Simulation summary

fluorine-terminated m-ZrO<sub>2</sub>(-111) with a F surface density of 18.0 nm⁻², reaction ZrH2* + 2 F* → Zr vacancy + ZrH2F2(g) at a top Zr atom (originally bonded to 6 F; already out on the surface, 6.4 Å from its lattice site), 1.33 nm² cell of a rebuilt version of the surface by HSE06-D3(BJ)//r2SCAN+rVV10 (remark: not checked against measurements; includes a rearrangement of the surface; the surface has many rebuilt forms, and lower ones may exist; the surface is metastable, as it has a lower form) → desorption energy (E<sub>des</sub>) of the etch product 3.06 eV